Simulation summary

Crystal & Space group & Case & Method & Remark & Result \\
\hline
amorphous SiO2 with 4.1 OH per nm² & - & Cl atom (in ClH2OSi; bonded to Si; accepting an H bond from O) of the adsorbed product of the step O-SiHCl2* + H2O → O-SiHCl(OH)* + HCl (earlier: SiHCl3 binds at O-H and loses Cl as HCl), coverage 0.69 per nm² & HSE06 ΔSCF on r²SCAN+rVV10 geometries & not checked against measurements; one small patch, and a learned potential made the glass; the surface is metastable, as it has a lower form; the product may have lower forms & core-level Cl 2p3/2 binding-energy shift (relative to Cl bonded to Si in gaseous SiHCl3) -0.62 eV \\
Si(110), with one H on each top Si atom & - & etch step Cl2(g) → Cl (on a further Si) + Cl (on the site's own Si and its neighbour H), with the surface's Si-H (the named bond) parted (the first reaction of Cl2 near the Si-H end group's bond of (*Si)(*SiH)2SiH), 1.25 nm² cell & rev-vdW-DF2//r²SCAN+rVV10 & not checked against measurements & adsorption energy before reaction (negative if bound) -0.22 eV; reaction energy (from the separated reactants to the product) -0.50 eV \\
gas-phase oxidative addition NbCp(CO)3 + Si2H6 → Nb(SiH3)2Cp(CO)3 & - & - & transition-state theory with Eckart tunneling on PW6B95-D3(BJ)//ωB97X-D3(BJ) & the same calculation in ωB97M-V missed its lab check on rates; overstated, as the saddle lies below the reactants; may be far slower at low pressure & log10 of the rate constant in cm³ molecule⁻¹ s⁻¹ (100 °C, high-pressure limit) -11.1; log10 of the rate constant in cm³ molecule⁻¹ s⁻¹ (200 °C, high-pressure limit) -12.0; log10 of the rate constant in cm³ molecule⁻¹ s⁻¹ (300 °C, high-pressure limit) -12.5; log10 of the rate constant in cm³ molecule⁻¹ s⁻¹ (400 °C, high-pressure limit) -12.9 \\
amorphous indium gallium zinc oxide with an atomic ratio of In:Ga:Zn = 1:1:2 & - & hydroxyl's O at interstitial H (charge +1) & r²SCAN ΔSCF & a learned potential made the glass; some sites include a lasting rearrangement of the glass & scatter (1σ) of the core-level O 1s binding-energy shift (over 23 sites) 0.38 eV \\
diffusion of the Co self-interstitial along the coincidence interface of B20 CoSi(001) with Ru(0001) & - & near-coincidence match 5:15, rotated through 11.6°, Ru layer strained in plane by 2.5% and -1.4% & DFT-r2SCAN & this method missed its lab check; an idealized interface; the defect's lowest form includes an antisite, and might come apart; the host has moments that may be an artifact; not relaxed in its magnetic state; the interface was relaxed in a higher electronic state & segregation energy from the same defect in bulk CoSi (negative if bound) -2.86 eV \\
an O vacancy near the interface of amorphous Al2O3 on amorphous InGaZn4O7 & - & 6.4 Å into the amorphous InGaZn4O7 from interface 1, total charge 0, reaction: the O vacancy + H2 → 2 H on its cations & RPBE & one path at one site in one model; not checked against measurements & energy of the initial state relative to the neutral site alone and H2 in the gas 0.78 eV; energy of the transition state relative to the neutral site alone and H2 in the gas 1.69 eV; energy of the final state relative to the neutral site alone and H2 in the gas 0.64 eV \\
clean Ru(0001) surface & - & reaction [C11H19O2]* + Hf(NMe2)4 → NMe2* + [C11H19O2]Hf(NMe2)3* (Hf(NMe2)4 = tetrakis(dimethylamido)hafnium) at a full inhibitor layer of 2,2,6,6-tetramethyl-3,5-heptanedione (enol) (bound by Hthd → C11H19O2* + ½ H2; 1.9 per nm²), 1.57 nm² surface unit cell, gas-phase pressure of 10 Pa & transition-state theory on rev-vdW-DF2//r²SCAN+rVV10 & not checked against measurements; from a constrained structure, not a true saddle; with estimated vibrations & log10 of the rate constant of the reaction from the adsorbed state in s⁻¹ (250 °C) -24.1 \\
reaction cyclo[CH(Si)CHCHCHCH]* → (Cp)* + Si* on Si-terminated C49-TiSi2(021) (axes a < c < b) & - & - & harmonic transition-state theory on RPBE//rev-vdW-DF2 & - & log10 of the forward rate constant in s⁻¹ (200 °C) 3.7; log10 of the forward rate constant in s⁻¹ (300 °C) 5.2; log10 of the forward rate constant in s⁻¹ (400 °C) 6.3; log10 of the backward rate constant in s⁻¹ (300 °C, per site at unit coverages) 8.9 \\
hydrogenated amorphous silicon carbonitride (SiCN:H) with 39% H (modelled as Si36N22C28H54) & - & one He atom, at one cell's lowest site, centred 2.45 Å from the nearest atom of the undisturbed glass, closest contact He to H 2.53 Å & PBE0-D3(BJ) on r²SCAN+rVV10 geometries & not checked against measurements; the glass is a bond-switching model & solution energy (from the free gas, negative if bound) -0.03 eV \\
gaseous (tert-butyl)arsine (AsH2(tBu)) & - & As atom (bonded to 2 H and C), free gas-phase molecule & r²SCAN ΔSCF on r²SCAN+rVV10 geometries & its lab check passed, but lacked some of these elements; its calibration, in a metal, may not carry over & core-level As 3d5/2 binding energy (from the vacuum level, calibrated to one measured line) 47.93 eV \\
gas-phase ligand exchange between Si(OCH3)4 and AlH3 to form SiH(OCH3)3 and AlH2(CH3O) & - & - & transition-state theory with Eckart tunneling on ωB97M-V//ωB97X-D3(BJ) & not checked against measurements; overstated, as the saddle lies below the reactants & log10 of the reaction probability per collision (100 °C, high-pressure limit) -1.3; log10 of the reaction probability per collision (200 °C, high-pressure limit) -1.9; log10 of the reaction probability per collision (300 °C, high-pressure limit) -2.3; log10 of the reaction probability per collision (400 °C, high-pressure limit) -2.5 \\
4H-carborundum & P6_3mc & chlorine at an interstitial site, at the lowest point of the migration energy curve & DFT-HSE06 & not checked against measurements & relaxation volume (charge +1, Fermi level at the valence band top) 16.4 Å³; relaxation volume (charge +1, Fermi level at the conduction band bottom) 16.8 Å³ \\
pristine (100) surface of TiN & - & inhibitor layer of 1-octanethiol (bound by OctSH → C8H17S* + ½ H2), 1.78 nm² supercell & rev-vdW-DF2//r²SCAN+rVV10 & r2SCAN+rVV10 missed its lab check on layers' densities and losses & reaction energy per added molecule (from 3.9 to 4.5 per nm²) -1.56 eV; reaction energy per added molecule (from 4.5 to 5 per nm²) -1.80 eV \\
the reaction C6H6* → cyclo[CCHCHCHCHCH]* + H* on Si-terminated tetragonal MoSi2(112) precovered with 16.9 Si per nm² & - & 1.24 nm² cell & harmonic transition-state theory on RPBE//rev-vdW-DF2 & the layer has a lower arrangement that the search missed; the surface itself rearranges; counts from the reactant's rearranged layer; the top may be too high, as its layer is in a higher form than the reactant's & log10 of the reaction probability per collision from the gas (300 °C) -22.8 \\
Au_6 cluster on α-Al2O3(0001) hydroxylated with 15.3 bridging OH per nm² & - & unreacted with the surface & rev-vdW-DF2 & the same calculation in r2SCAN+rVV10 missed its lab check; a larger cell may hold a lower, longer shape; the flat form isn't level & energy of the heaped or upright form less the flat-lying form 0.03 eV \\
monoclinic (P21/c) ZrO2 with Ba on 3.12% of the cation sites and Nb on 6.25% of the cation sites & - & stress-free, one quasi-random Zr29Nb2BaO64 cell & r²SCAN+rVV10 & not checked against measurements & mean optical permittivity 5.01 \\
gaseous MoO2Cl2(OMe2) & - & name: dichloro(dimethyl ether)dioxomolybdenum & binary-encounter-Bethe (BEB) theory on Hartree-Fock orbitals with an ωB97M-V threshold & not checked against measurements; Hartree-Fock's electronic state may differ from DFT's & total electron-impact ionization cross section at 100 eV 18.3 Å²; total electron-impact ionization cross section at 200 eV 15.1 Å²; total electron-impact ionization cross section at 500 eV 9.18 Å²; total electron-impact ionization cross section at 1000 eV 5.64 Å² \\
gaseous YHEt2 & - & name: diethylhydridoyttrium & ωB97M-V without VV10//ωB97X-D3(BJ) & not checked against measurements & mean static electronic polarizability 14.7 Å³ \\
dissociative (e,2e) ionization of gas-phase BH3(CO) to CO⁺ and neutral BH3 & - & - & CCSD(T)//ωB97X-D3(BJ) & not checked against measurements & thermochemical threshold energy at 0 K 14.95 eV \\
splitting of chemisorbed SiCl2F into adsorbed SiCl2 and a fluorine adatom on Si-terminated Mo5Si3(110) & - & - & harmonic transition-state theory on RPBE//rev-vdW-DF2 & - & log10 of the forward rate constant in s⁻¹ (200 °C) 8.2; log10 of the forward rate constant in s⁻¹ (300 °C) 9.1; log10 of the forward rate constant in s⁻¹ (400 °C) 9.6; log10 of the backward rate constant in s⁻¹ (300 °C, per site at unit coverages) 7.2 \\
zincblende GaN with 12.5% Hf and 4.17% charge-compensating vacancies on the cation sublattice & - & 0 GPa, Ga40Hf6N48 quasirandom supercell, single configuration & r²SCAN+rVV10 & - & effective coordination number of Hf 4.0; mean bond length of Hf 2.068 Å; effective coordination number of Ga 4.0; mean bond length of Ga 1.947 Å; effective coordination number of N 3.8; mean bond length of N 1.958 Å \\
amorphous form of InGaZnO4 & - & O atom (bonded to 1 In and 3 Ga; 2.39 Å from the defect) at interstitial H (charge -1; as H on metal; nearest metals Ga at 1.6 Å, Ga at 2.6 Å, In at 2.7 Å, Zn at 2.9 Å and Ga at 3.0 Å) & DFT-r2SCAN & not checked against measurements; a learned potential made the glass; usually not the lowest form at this charge; without the cell's charged background, about 0.2 eV higher per unit of positive charge; with the core hole its sign may differ & initial-state O 1s binding-energy shift (relative to its element's mean in the defect-free film) -0.13 eV; initial-state O 1s binding-energy shift (relative to the same atom without the defect) -0.58 eV \\
amorphous indium gallium zinc oxide with an atomic ratio of In:Ga:Zn = 4:2:3 & - & O atom (bonded to 3 In and 1 Zn at 2.16 to 2.32 Å), no defects, quench #5 & r²SCAN with semicore states & such values missed their lab check; a learned potential made the glass & quadrupole coupling C_Q of ¹⁷O 3.72 MHz \\
CH3CH(CH3)O(ads) → CH3CHCH3(ads) + O(ads) on Al-terminated γ-TiAl(110) & - & - & r²SCAN+rVV10//rev-vdW-DF2 & the same calculation in rev-vdW-DF2 missed its lab check; the slab's lower magnetic state isn't used & activation barrier from the adsorbed reactant 1.02 eV \\